[SevenNet-0 (machine-learned potential)] hcp gold(11-20) surface, 4.3 Å thick layer: surface formation energy = 0.9 J m-2; vs lab value: Au (fcc, Fm-3m): mean surface energy = 1.4 J/m²
[LDA] GaRbSbH(11-20) surface in #156, 6.5 Å thick layer (remark: doubtful: it includes the strain energy of another functional's geometry): surface formation energy = 0.5 J m-2
[HSE06] CuRh3Fe2(10-10) surface in #164, 10.8 Å thick layer (remark: doubtful: it includes the strain energy of another functional's geometry): surface formation energy = 2.3 J m-2
[PBEsol] Rh3Y2Mg(10-10) surface in #164, 4.0 Å thick layer: surface formation energy = 1.6 J m-2
[HSE06] V5Ge(010) surface in #65, 18.4 Å thick layer (remark: doubtful: it includes the strain energy of another functional's geometry): surface formation energy = 3.3 J m-2
[optB86b-vdW] ZnTiO3 in P-1, (110) surface, 11.7 Å film (remark: doubtful: it includes the strain energy of another functional's geometry): surface formation energy = 1.1 J m-2
[BLYP] MnTiSb(100) surface in #129, 10.2 Å thick layer (remark: doubtful: it includes the strain energy of another functional's geometry): surface formation energy = 1.0 J m-2
[WC] HgCd2MgTe4(11-20) surface in #160, 6.9 Å thick layer (remark: doubtful: it includes the strain energy of another functional's geometry): surface formation energy = 0.3 J m-2
[PBEsol] HfAgZn in P-6m2, (11-20) surface, 9.0 Å film: surface formation energy = 1.8 J m-2
[MACE-MPA-0 (machine-learned potential)] Al2CuNi2Pt(110) surface in #99, 8.2 Å thick layer: surface formation energy = 1.4 J m-2
[r²SCAN] Ru2GeSn in P4/mmm, (110) surface, 8.7 Å film: surface formation energy = 1.2 J m-2
[r2SCAN+rVV10] GaZrSe(100) surface in #129, 9.1 Å thick layer (remark: doubtful: it includes the strain energy of another functional's geometry): surface formation energy = 1.6 J m-2
[HSE06] Sn2Au2Sr3(001) surface in #12, 22.7 Å thick layer (remark: doubtful: it includes the strain energy of another functional's geometry): surface formation energy = 0.7 J m-2
[PET-MAD-S 1.6 (machine-learned potential)] Zn4MgS4Te(11-20) surface in #160, 7.9 Å thick layer: surface formation energy = 0.4 J m-2
[r²SCAN] Mg2SeTe(11-20) surface in #156, 13.2 Å thick layer: surface formation energy = 0.4 J m-2
[HSE06] MoWNb(100) surface in #12, 7.8 Å thick layer (remark: doubtful: it includes the strain energy of another functional's geometry): surface formation energy = 3.5 J m-2